DFT results

compound; space group; case; theory; remark; formation energy [eV/atom]
cubic ScHfIrPd; F-43m, cubic; -; r²SCAN+SOC; doubtful: it includes the strain energy of another functional's geometry; -0.96
tetragonal MnFeNi₆; P4/mmm, tetragonal; -; LDA; doubtful: it includes the strain energy of another functional's geometry; -0.05
monoclinic Zr₃TiS₄Se₄; Cm, monoclinic; -; r²SCAN+D3(BJ); -; -1.64
HfTiPd4; Cmmm; -; PBEsol; doubtful: it relaxed to a cell whose proportions differ from the given one's by over 8%; -0.71
cubic Cu₆ZnO₈; Fm-3m, cubic; -; LDA; doubtful: it includes the strain energy of another functional's geometry; -0.93
monoclinic VAlO₃; P2₁/m, monoclinic; -; SCAN+rVV10; "not the ground state; doubtful: it includes the strain energy of another functional's geometry"; -2.98
trigonal Nb₅Mo₄; P-3m1, trigonal; -; r²SCAN; -; -0.13
orthorhombic TaPtSe₅; Cmcm, orthorhombic; ultrathin sheet, 1 layer thick; r²SCAN+D3(BJ); -; -0.51